A neutral lanthanum-on-yttrium antisite (La_Y) (site 4 of 5) in tetragonal ZrY14La (P4/mmm) (32-atom cell, μ_i = μ_i(pure element)) was studied in PET-OMat-S (machine-learned potential), where its ΔE_f equals 0.04 eV.
A neutral silver monovacancy (V_Ag) (site 2 of 2) in tetragonal InAg4Sc5 (P4/mmm) (40-atom cell, μ_i = μ_i(pure element)) was studied in PET-OMat-S (machine-learned potential), where its ΔE_f equals 1.46 eV.
A neutral H interstitial in K2SiAs2 (Ibam) (30-atom cell, from the pure elements) was studied in r2SCAN meta-GGA, where its ΔE_f equals 1.46 eV.
Neutral interstitial sulfur (S_i) in monoclinic Sb2STe2 (Cm) (30-atom cell, μ_i = μ_i(pure element)) was studied in rev-vdW-DF2, where its ΔE_f equals 1.02 eV.
A neutral aluminum-on-scandium antisite (Al_Sc) in hexagonal AlCu3Sc2 (P63/mmc) (36-atom cell, μ_i = μ_i(pure element)) was studied in r2SCAN meta-GGA, where its ΔE_f equals 0.26 eV.
Within DFT-LDA, a neutral tin monovacancy (V_Sn) (next to 4 Si) in monoclinic SnSi4C (Cm) (36-atom cell, μ_i = μ_i(pure element)) (remark: doubtful: it includes the strain energy of another functional's geometry) is found to have a ΔE_f of 1.46 eV.
A neutral gallium-on-copper antisite (Ga_Cu) in tetragonal GaCuPt2 (I4/mmm) (32-atom cell, μ_i = μ_i(pure element)) was studied in HSE06 hybrid DFT (remark: doubtful: it includes the strain energy of another functional's geometry), where its ΔE_f equals -0.69 eV.
A neutral arsenic-on-gallium antisite (As_Ga) (site 2 of 4) in monoclinic Ga8AsSb7 (P2) (32-atom cell, μ_i = μ_i(pure element)) was studied in mBEEF (remark: doubtful: it includes the strain energy of another functional's geometry), where its ΔE_f equals 1.57 eV.
Within rev-vdW-DF2, a neutral barium monovacancy (V_Ba) in tetragonal Bi2SnBa2 (P4/mbm) (30-atom cell, μ_i = μ_i(pure element)) (remark: doubtful: it includes the strain energy of another functional's geometry) is found to have a ΔE_f of 2.58 eV.
A neutral platinum monovacancy (V_Pt) (next to 2 Co, 8 Pt and 2 Sn) in tetragonal SnPt6Co (P4/mmm) (32-atom cell, μ_i = μ_i(pure element)) was studied in DFT (PBEsol), where its ΔE_f equals 1.06 eV.
Within DFT (PBEsol), a neutral carbon-on-boron antisite (C_B) in orthorhombic MgB2C2 (Pnnm) (60-atom cell, μ_i = μ_i(pure element)) is found to have a ΔE_f of 1.47 eV.
Within DFT (PBEsol), a neutral B vacancy (site 2 of 5) in Ga2AlB5N8 (Pm) (32-atom cell, from the pure elements) is found to have a ΔE_f of 6.55 eV.
Within r2SCAN meta-GGA, a neutral tellurium monovacancy (V_Te) in tetragonal RbCsTe (P4/nmm) (24-atom cell, μ_i = μ_i(pure element)) is found to have a ΔE_f of 4.12 eV.
A neutral nickel monovacancy (V_Ni) in cubic ZnNi4Sc (F-43m) (24-atom cell, μ_i = μ_i(pure element)) was studied in MACE-MPA-0 (machine-learned potential), where its ΔE_f equals 1.44 eV.
A neutral Si vacancy (5-fold site) in Ca2ScPt4Si3 (C222) (30-atom cell, from the pure elements) was studied in HSE06 hybrid DFT (remark: doubtful: it includes the strain energy of another functional's geometry), where its ΔE_f equals 1.91 eV.
A neutral palladium monovacancy (V_Pd) in tetragonal PdPt9Mn2 (P4/mmm) (48-atom cell, μ_i = μ_i(pure element)) was studied in BEEF-vdW (remark: doubtful: it includes the strain energy of another functional's geometry), where its ΔE_f equals 0.68 eV.